| Formula | Space group | Functional | Result |
|---|---|---|---|
| Na4Bi3InS8 | R-3m | r²SCAN | 3p orbital population per S atom (occupied states) 4.9; DOS-weighted average of E − E<sub>VBM</sub> over occupied S 3p states -1.93 eV |
| Fe<sub>4</sub>Zn<sub>8</sub>Zr | #139 | r²SCAN | magnetic moment per atom 0.00 Bohr magnetons per atom |
| AmB<sub>2</sub>F<sub>10</sub>H | #11 | r²SCAN | effective density of states in the valence band at 300 K 8e+20 cm^-3; VB1–VB2 splitting in the spin channel of the VBM 0.00 eV |
| Ag<sub>3</sub>Bi<sub>4</sub>La<sub>3</sub> | #220 | HSE06 | computed E<sub>g</sub> 0.76 eV |
| CdCu<sub>2</sub>GeS<sub>2</sub>Te<sub>2</sub> | #5 | HSE06 | computed min. direct gap 1.05 eV; computed SOC-corrected band gap 0.96 eV; computed smallest direct gap including spin–orbit coupling (SOC) 0.96 eV |
| BaY2PdSe4 | Cmcm | r2SCAN+rVV10 | E<sub>form</sub> -1.98 eV per atom |
| C<sub>13</sub>H<sub>9</sub>CdN<sub>5</sub>S<sub>5</sub> | #2 | r2SCAN+rVV10 | G-modulus 4.0 GPa; modulus of elasticity 10.7 GPa; Poisson's ratio ν 0.34; mass density 1.88 g/cm³; modulus of hydrostatic compression 9.7 GPa; A^U 3.7 |
| Sb<sub>4</sub>ScY<sub>3</sub> | #13 | r2SCAN+rVV10 | E<sub>form</sub> -1.32 eV per atom |
| AsO<sub>4</sub>Sb | #11 | r2SCAN+rVV10 | m<sub>h</sub>* (DOS) 2.6 m_e; effective density of states in the valence band at 300 K 1e+20 cm^-3; energy separation between the two highest valence bands 0.00 eV |
| C<sub>22</sub>H<sub>22</sub>Cl<sub>2</sub>S<sub>2</sub> | #2 | r2SCAN+rVV10 | energy separation between the two highest valence bands 0.45 eV |
| F<sub>11</sub>Nb<sub>2</sub>Sn | #72 | r²SCAN | 2p orbital population per F atom (occupied states) 5.5; DOS-weighted average of E − E<sub>F</sub> over occupied F 2p states -6.74 eV |
| Se<sub>4</sub>SiY<sub>5</sub> | #87 | r²SCAN | ρ × λ (worst axis) 19.5 ×10⁻¹⁶ Ω m² |